cubic TiCoCuSn(110) slab (space group F-43m); r²SCAN; E_vac − EF 4.58 eV
trigonal Ba2Au(0001) slab (space group P-3m1); GGA-PBE; E_vac − EF 2.46 eV
tetragonal LaTiNb3(001) slab (space group P4/nmm); GGA-PBE; E_vac − EF 2.75 eV
trigonal CaNiAl4Si2(0001) slab (space group P-3m1), without spin polarization; r²SCAN; E_vac − EF 2.26 eV
SrLa2Cu6 (space group P6/mmm), (10-13) surface; r²SCAN; E_vac − EF 3.08 eV
tetragonal MgIrPt2(101) slab (space group P4/mmm); r²SCAN; E_vac − EF 4.64 eV
tetragonal LaMg2Si2(110) slab (space group P4/mmm); r²SCAN; E_vac − EF 3.70 eV
tetragonal Pr2Ni2In(201) slab (space group P4/mbm), without spin polarization; r²SCAN; E_vac − EF 3.17 eV
DyAcSi (space group Pnma), (101) surface; r²SCAN; E_vac − EF 2.58 eV
LaTiGe (space group I4/mmm), (001) surface; r2SCAN+rVV10; E_vac − EF 2.31 eV
hexagonal BaAuGe(0001) slab (space group P63/mmc); GGA-PBE; E_vac − EF 1.62 eV
tetragonal BaPtSi3(100) slab (space group I4mm); r²SCAN; E_vac − EF 3.55 eV
B2 MgPd(111) slab; r²SCAN; E_vac − EF 4.02 eV
orthorhombic CaAu(111) slab (space group Cmcm); GGA-PBE; E_vac − EF 3.10 eV
orthorhombic NaTa3N5(110) slab (space group Cmcm); GGA-PBE; E_vac − EF 2.32 eV
orthorhombic ordered Ba0.5Ca0.5Si(001) slab (space group Pmmn); GGA-PBE; E_vac − EF 1.88 eV
orthorhombic LaPtGe2(013) slab (space group Immm); r²SCAN; E_vac − EF 3.33 eV
LaRh2Si2 (space group I4/mmm), (001) surface, another cut; r2SCAN+rVV10; E_vac − EF 2.34 eV
tetragonal LaAlSi3(100) slab (space group I4mm); r²SCAN; E_vac − EF 3.62 eV
tetragonal Nb3Rh2Bi2(001) slab (space group P4/mmm); r2SCAN+rVV10; E_vac − EF 3.96 eV
MoGa4 (space group Im-3m), (110) surface; r²SCAN; E_vac − EF 4.53 eV
tetragonal BaMgPd(001) slab (space group P4/nmm); r²SCAN; E_vac − EF 2.15 eV
Pt7Rh2Te8 (space group R-3m), (01-12) surface; r2SCAN+rVV10; E_vac − EF 4.94 eV
TaMoC2 (space group R-3m), (10-14) surface; r2SCAN+rVV10; E_vac − EF 4.08 eV
YPd2Sn (space group Fm-3m), (110) surface; r²SCAN; E_vac − EF 3.45 eV
orthorhombic CaAu2(011) slab (space group Imma); GGA-PBE; E_vac − EF 3.83 eV
rock salt nickel monohydride(111) slab, without spin polarization; r²SCAN; E_vac − EF 5.23 eV
orthorhombic ThRuB2(111) slab (space group Pnma); GGA-PBE; E_vac − EF 3.26 eV
tetragonal Sc3CO2(001) slab (space group I4/mmm); r²SCAN; E_vac − EF 1.19 eV
tetragonal ZrIr5Al2(112) slab (space group P4/mmm); r²SCAN; E_vac − EF 4.92 eV
GeAs (space group I4mm), (100) surface; r2SCAN+rVV10; E_vac − EF 4.83 eV
tetragonal ZrGeTe(001) slab (space group P4/nmm); r²SCAN; E_vac − EF 4.77 eV